DFT results

Ta [Im-3m], interstitial Cr / r2SCAN meta-GGA / Bader charge of Cr -0.71 e / magnetic moment of Cr 0 μB / relaxation volume 18.0 Å³ / shortest Cr-Ta distance 2.22 Å
TaN [P-62m], interstitial Cr diffusion / r2SCAN meta-GGA / Bader charge of Cr (at the transition state) 0.14 e / magnetic moment of Cr (at the transition state) 0.11 μB / relaxation volume (at the transition state) 14.3 Å³ / shortest Cr-N distance (at the transition state) 1.86 Å / shortest Cr-Ta distance (at the transition state) 2.04 Å
RuTi [Pm-3m], Cr diffusion via vacancies, substitutional on the Ru site, paired with V_Ru / r2SCAN meta-GGA / Bader charge of Cr (in the lowest state) -0.48 e / magnetic moment of Cr (in the lowest state) 0 μB / relaxation volume (in the lowest state) -5.2 Å³ / shortest Cr-Ti distance (in the lowest state) 2.61 Å / shortest Cr-Ru distance (in the lowest state) 3.07 Å
TiSi2 [Fddd], Cr replacing Si / r2SCAN meta-GGA / Bader charge of Cr 0.28 e / magnetic moment of Cr 2.67 μB / relaxation volume 3.8 Å³ / shortest Cr-Si distance 2.54 Å / shortest Cr-Ti distance 2.60 Å